{"formula": "amorphous In-Ga-Zn oxide (In:Ga:Zn = 1:3:2)", "case": "O atom (of a hydroxyl; neighbours Zn at 2.03 Å (which has 4 O), In at 2.22 Å (5 O), Ga at 2.27 Å (5 O); H at 0.975 Å; 0.98 Å from the defect) at interstitial H (charge +1; as a hydroxyl; nearest metals Zn at 2.2 Å, Zn at 2.4 Å, In at 2.6 Å, Zn at 2.6 Å and Ga at 2.9 Å)", "xc": "HSE06 ΔSCF on r²SCAN geometries", "remark": "a learned potential made the glass; without the cell's charged background, about 0.2 eV higher per unit of positive charge", "O 1s core-level binding energy shift relative to the O average in the defect-free film [eV]": 1.08}